| Compound | Case | Functional | Remark | C_Q (e²qQ/h) of ¹⁷O [MHz] | Electric-field-gradient (EFG) asymmetry η |
|---|---|---|---|---|---|
| low-density amorphous structure of InGaZnO4 at 4.75 grams per cubic centimetre | O atom (bonded to 2 In and 1 Ga; 3.30 Å from the defect) at an O vacancy holding two H (charge +2; as one H on metal and a hydroxyl; the missing O was bonded to 2 In, 1 Ga and 1 Zn; nearest metals Ga at 1.9 Å, In at 2.2 Å, In at 2.6 Å, Zn at 2.6 Å and Zn at 3.5 Å) | r²SCAN | such values missed their lab check; a learned potential made the glass | -5.39 | 0.68 |